Computed values

- NiSi-on-NiSi(111) thermal ALD (Ni/Si-terminated starting surface, Ni(PF₃)₄ pulse then Si₂H₆ pulse), doses: 10 Pa for 2 s then 100 Pa for 10 s, with 5 s purges: a mean-field microkinetic model on optB88-vdW//rev-vdW-DF2 (worse than guessing on published processes) (remark: this model missed its lab check; no growth of NiSi; that may be false, as this functional puts deposition too far uphill) net Si GPC at 300 °C 0.0091 atoms/nm²
- SiH₂I₂* dissociation into SiH₂I* and I* on Si-terminated CoSi₂(111) with 5.4 preadsorbed Co atoms per nm², lateral cell area: 1.12 nm²: rev-vdW-DF2 (remark: not checked against measurements; an adsorbed state may be short-lived; it may split as it lands) reaction energy for separately adsorbed reactants and products -1.40 eV
- bare Co(0001) surface, recoil ejection of Co from the surface, primary knock-on atom: outermost Co with 9 Co–Co bonds to the surface, 6.708 eV along the outward normal, 0.63 nm² simulation cell, 0 K, one trajectory: r2SCAN molecular dynamics net upward shift of the cobalt atom 12.77 fs into the trajectory 0.59 Å, net upward shift of the cobalt atom 23 fs into the trajectory 1.04 Å, net upward shift of the cobalt atom 36.3 fs into the trajectory 1.57 Å, net upward shift of the cobalt atom 48.68 fs into the trajectory 2.02 Å, net upward shift of the cobalt atom 65.88 fs into the trajectory 2.55 Å, net upward shift of the cobalt atom 86.93 fs into the trajectory 3.08 Å
- As vacancy near the interface of Al₂O₃ on As-terminated In₀.₅Ga₀.₅As(001), 3.8 Å deep in In₀.₅Ga₀.₅As, measured from interface 1 (upper As-terminated (001) face of In₀.₅Ga₀.₅As against Al₂O₃), 2 Ga + 2 In neighbours: TASK (remark: one site in one model; a metastable level in HSE06; the defect moves or rebonds away from this site; includes a wider rearrangement of the stack; not converged with the cell's size; the same calculation in HSE06 missed its lab check) (-2/-3) charge transition level above the VBM of In₀.₅Ga₀.₅As 0.11 eV
- reaction CH2NH* → CHNH* + H* on D023-ZrAl3(110): non-spin-polarized r2SCAN+rVV10//rev-vdW-DF2 in VASP (remark: the same calculation in rev-vdW-DF2 missed its lab check; these minima needn't be the lowest) forward barrier height from the neighbouring reactant-side minimum to the transition state 0.796 eV, reverse barrier from the local minimum just after the transition state 0.204 eV
- ZrO₂(001) (monoclinic, hydroxylated, bridging OH at 7.5 nm⁻²), surface O atom (bonded to H and 2 Zr, and to Hf of the adsorbate; 0.2 Å above the adsorbate-free surface's top heavy atom) beside the adsorbed product of the step O-Hf(NEtMe)3* + H2O → O-Hf(NEtMe)2(OH)* + HNEtMe (earlier: Hf(NEtMe)4 binds at O-H and loses NEtMe as HNEtMe), surface concentration Γ = 0.93 nm⁻²: PBEsol ΔSCF on r2SCAN+rVV10 geometries (remark: its lab check passed, but had no case like this; the product may have lower forms) EB(O 1s) (adsorbate-free surface E_vac = 0, calibrated to one experimental line) 537.08 eV, XPS chemical shift of O 1s from the substrate component 1.95 eV
- fluorosilicate glass (SiOF) with 7% F (modelled as Si36F8O68), reaction Si-F + H2S → Si-SH + HF of one molecule with one Si-F bond, at one 1.58 Å bond picked as typical, with the attacked Si bonded to F at 1.58, O at 1.60, O at 1.60 and O at 1.62 Å, and the leaving F to 1 Si, in the product: r2SCAN+rVV10 (remark: the glass is a bond-switching model) Bader charge on the attacked Si atom 3.13 e, AIM charge on the sulfur atom from the reactant molecule -0.65 e
- amorphous InGaZnO₄ cooled from the melt at 3 K/ps, Ga atom (neighbours O at 1.85, 1.88, 1.92, 1.94 and 2.23 Å; nearest metal Zn at 2.91 Å; 2.34 Å from the defect) at an O vacancy (charge +2; the missing O was bonded to 2 In and 1 Ga; nearest metals Ga at 2.3 Å, In at 2.5 Å, Zn at 2.6 Å, In at 2.9 Å and Zn at 3.2 Å): r2SCAN meta-GGA (remark: such values missed their lab check; a learned potential made the glass; includes a lasting rearrangement of the glass) C_Q(⁷¹Ga) -28.7 MHz, η (EFG) 0.48
- AlTa₂C in P6₃/mmc, vacancy-assisted Mo migration, Al-site substitutional–vacancy pair, vacancy also on the Al site: optB86b-vdW on r2SCAN geometries (remark: not checked against measurements; activation energies built on it missed their lab check) barrier to migration parallel to the (001) plane 1.27 eV, maximum saddle-point energy of the dopant-moving jumps, with the lowest dopant–vacancy pair as zero 1.27 eV
- a-HfO₂ surface, no adsorbates, etch step SOCl2(g) → Cl (on 1 Hf) + SOCl (on 1 Hf and 1 O), with the surface's O-Hf formed, and Hf-O parted (SOCl2 breaking its S-Cl bond), A = 1.19 nm² per surface cell: RPBE//r2SCAN+rVV10 (remark: not checked against measurements; one patch of a glass that a learned potential made) adsorption energy before reaction (negative if bound) -0.36 eV, energy of the product relative to the separated reactants -1.07 eV
- amorphous As2Se3, reaction As-Se + NH3 → As-NH2 + H-Se of one molecule with one As-Se bond, at one 2.43 Å bond picked for a low transition state and for a low product, with the attacked As bonded to 3 Se, and the leaving Se to 2 As at an angle of 91° to the bond, at the transition state: r2SCAN+rVV10 (remark: a learned potential made the glass) imag. freq. (rest of host fixed) 463 1/cm, d(As–Se) between the attacked and leaving atoms 3.22 Å, As–N distance (attacked atom to the molecule's N) 1.92 Å, r(N_mol···H_transferred) 1.55 Å, distance between the leaving-group selenium and the transferring hydrogen 1.61 Å
- a free-standing (100) film of 8 cation layers cut from rock salt (Fm-3m) MgO, 2×2 cell, with 4 HF taken up on each face per 35 Å² cell: r2SCAN+rVV10 (remark: not checked against measurements) average M–OH bond length for surface OH coordinated to 4 cations 2.12 Å, average Bader charge of surface OH bonded to 4 cations -0.85 e
- cyclo[C(CH3)CH2CH2CHCH] adsorbed on Hf/N-terminated HfN(100): r2SCAN+rVV10//rev-vdW-DF2 (remark: the same calculation in rev-vdW-DF2 missed its lab check) formation energy with CH₄(g) and H₂(g) as reference states 4.78 eV
- amorphous In-Ga-O with In:Ga = 1:2, Ga atom (bonded to 6 O; to 5 O without the defect; 3.01 Å from the defect) at an O vacancy holding one H (charge +1; as H on metal; the missing O was bonded to 1 In and 2 Ga; nearest metals Ga at 1.8 Å, Ga at 1.9 Å, In at 2.1 Å, Ga at 3.0 Å and Ga at 3.3 Å): r2SCAN meta-GGA (remark: not checked against measurements; a learned potential made the glass; without the cell's charged background, about 0.2 eV higher per unit of positive charge; with the core hole its sign may differ) initial-state Ga 1s core-level shift (CLS) from the mean Ga binding energy in the defect-free film -0.17 eV, initial-state Ga 1s core-level binding energy shift relative to the same atom in the defect-free structure -0.19 eV
- Ti₃SiC₂ in P6₃/mmc, Fe hopping between interstitial positions: optB86b-vdW on r2SCAN geometries (remark: not checked against measurements) barrier to migration parallel to the (001) plane 0.57 eV, Em (3D), upper bound 5.49 eV, solution energy at the highest saddle point, relative to bulk Fe 1.53 eV
- tetragonal rutile SnO₂, Zn_Sn, charge +1, spin 3/2, about Cs symmetry, nucleus: Sn with 6 O at 2.00 to 2.16 Å, 2.16 Å from the atom with the most spin, mean of 2 alike: PBEsol on HSE06 geometries (remark: a lower, rearranged state exists; not a gapped ground state in this method; the isotropic part lacks core polarization) isotropic ¹¹⁹Sn hyperfine coupling constant A_iso 71.0 MHz, anisotropic ¹¹⁹Sn hyperfine coupling constant b (A∥ = a + 2b) 1.70 MHz
- reaction Ru(C6H6)(chd)* → Ru(cyclo[CH2CHCHCHCHCH])(C6H6)* + H* on Al-terminated RuAl(100) precovered with 16.1 H per nm², 1.61 nm² cell, chd: 1,3-cyclohexadiene: harmonic transition-state theory on optB88-vdW//rev-vdW-DF2 (remark: the same calculation in rev-vdW-DF2 missed its lab check on clean surfaces' barriers; any barrier to entering the layer is left out; DFT didn't follow the whole path; may be too fast, as any rise to the separated fragments isn't counted) log10(reaction probability per collision from the gas) at 300 °C, site blocking by the layer ignored -5.3
- amorphous multicomponent oxide with In, Ga and Zn cations in a mole ratio of 2:1:3, O atom (bonded to 1 Ga and 2 Zn; 3.58 Å from the defect) at interstitial H (charge -1; as H on metal; nearest metals Zn at 1.5 Å, Zn at 1.8 Å, Zn at 1.9 Å, Zn at 2.9 Å and Zn at 3.4 Å): r2SCAN meta-GGA (remark: such values missed their lab check; a learned potential made the glass; usually not the lowest form at this charge; includes a lasting rearrangement of the glass) C_Q(¹⁷O) 4.14 MHz, η (EFG) 0.58
- an adatom of I on free-standing monolayer 2H-MoTe2: r2SCAN+rVV10 (remark: not checked against measurements) binding energy of the free neutral atom to the sheet (positive if bound) 0.91 eV
- amorphous In-Ga oxide (In:Ga = 1:1), O atom (bonded to 3 In and 1 Ga; 3.98 Å from the defect) at interstitial H (charge +1; as a hydroxyl; nearest metals Ga at 2.5 Å, In at 2.7 Å, In at 2.7 Å, Ga at 2.8 Å and In at 3.1 Å): r2SCAN meta-GGA (remark: such values missed their lab check; a learned potential made the glass) C_Q(¹⁷O) 1.61 MHz, η (EFG) 0.76
- reaction Ir(C2H4)2(Cp)* → Ir(cyclo[CCHCHCHCH])(C2H4)2* + H* on Ir(111) precovered with 1.2 (Cp) per nm², lateral cell area: 1.61 nm²: harmonic transition-state theory on r2SCAN+rVV10//rev-vdW-DF2 (remark: the same calculation in rev-vdW-DF2 missed its lab check on clean surfaces' barriers; any barrier to entering the layer is left out; may be too fast, as any rise to the separated fragments isn't counted) log10(reaction probability per collision from the gas) at 300 °C, site blocking by the layer ignored 0.0
- reaction of VCl₄ with SiH₂Cl₂ to form V(SiHCl₂)Cl₃ and HCl in the gas phase: transition-state theory with Eckart tunneling on PW6B95-D3(BJ)//ωB97X-D3(BJ) (remark: not checked against measurements; spin-contaminated) log10 rate constant (cm3 molecule-1 s-1, 100 °C, high-P limit) -35.2, log10 rate constant (cm3 molecule-1 s-1, 200 °C, high-P limit) -30.7, log10 rate constant (cm3 molecule-1 s-1, 300 °C, high-P limit) -27.8, log10 rate constant (cm3 molecule-1 s-1, 400 °C, high-P limit) -25.7
- ordered Ga₀.₇₅Al₀.₂₅P in P-43m, Sr_Al, ordered phase of the alloy: r2SCAN with HSE06 band edges (remark: this method missed its lab check on levels) zero-phonon line for electron capture in charge state 0 1.54 eV, E_rel (e⁻ capture at q = 0) 0.29 eV, average phonon energy ⟨ħω⟩ for electron trapping at a defect of charge 0 17 meV, Huang–Rhys factor S (lower bound, electron capture, q = 0) 17.1, classical nonradiative multiphonon (NMP) barrier for electron capture in charge state 0 1.33 eV, spectral width of the emission at T = 300 K (e⁻ capture, initial q = 0) 0.29 eV
- amorphous In-Ga-Zn oxide (In:Ga:Zn = 5:1:6), Zn atom (bonded to 4 O; 3.11 Å from the defect) at interstitial H (charge -1; as H on metal; nearest metals Zn at 1.6 Å, In at 2.6 Å, Zn at 2.7 Å, Ga at 3.1 Å and Zn at 3.1 Å): LAK on r2SCAN geometries (remark: such values missed their lab check; a learned potential made the glass; usually not the lowest form at this charge; includes a lasting rearrangement of the glass) ⁶⁷Zn quadrupolar coupling constant C_Q 18.8 MHz